{"formula": "Al4Ca2PdPt3", "sg": "P-4m2", "case": "Au at the Pt position (4-fold site), substituted fraction x = 1/12", "xc": "DFT-r2SCAN", "lattice constant a [Å]": 4.317, "lattice constant c [Å]": 10.10, "mean distance from the doped site to its 4 nearest neighbours [Å]": 2.557, "change in volume per atom [%]": 0.568}
{"formula": "NiPt3Se8", "sg": "R-3m", "xc": "r2SCAN+D3(BJ)", "lattice constant a [Å]": 7.294, "lattice constant c [Å]": 16.98}
{"formula": "BMg3N3", "sg": "P4/mmm", "case": "O at the N position (6-fold site), substituted fraction x = 1/24", "xc": "DFT-r2SCAN", "lattice constant a [Å]": 3.100, "lattice constant c [Å]": 7.732, "mean distance from the doped site to its 6 nearest neighbours [Å]": 2.180, "change in volume per atom [%]": -0.438}
{"formula": "InPdSr", "sg": "P-62m", "xc": "DFT-r2SCAN", "lattice constant a [Å]": 7.631, "lattice constant c [Å]": 4.436, "density [g/cm³]": 6.878, "mean distance to the nearest neighbour [Å]": 2.990, "shortest distance between two atoms [Å]": 2.887}
{"formula": "BiGd2O2", "sg": "I4/mmm", "case": "F at the O position, x_F = 25%", "xc": "DFT-PBEsol", "lattice constant a [Å]": 3.904, "lattice constant c [Å]": 12.98, "mean distance from the doped site to its 4 nearest neighbours [Å]": 2.361, "change in volume per atom [%]": -2.109}
{"formula": "AgC4N3", "sg": "Ima2", "case": "Pt at the Ag position, substituted fraction x = 1/6", "xc": "r2SCAN+D3(BJ)", "lattice constant a [Å]": 8.470, "lattice constant b [Å]": 9.921, "lattice constant c [Å]": 5.644, "mean distance from the doped site to its 3 nearest neighbours [Å]": 1.996, "change in volume per atom [%]": -1.176}
{"formula": "AgBaSSe2Y", "sg": "Cmcm", "case": "Bi at the Se position, substituted fraction x = 1/12", "xc": "DFT-r2SCAN", "lattice constant a [Å]": 4.259, "lattice constant b [Å]": 14.11, "lattice constant c [Å]": 10.56, "mean distance from the doped site to its 3 nearest neighbours [Å]": 3.046, "change in volume per atom [%]": 1.290}
{"formula": "NiSi", "sg": "Pmmn", "case": "Ga at the Si position, substituted fraction x = 1/16", "xc": "DFT-r2SCAN", "lattice constant a [Å]": 2.975, "lattice constant b [Å]": 3.274, "lattice constant c [Å]": 4.680, "mean distance from the doped site to its 6 nearest neighbours [Å]": 2.424, "change in volume per atom [%]": 0.776}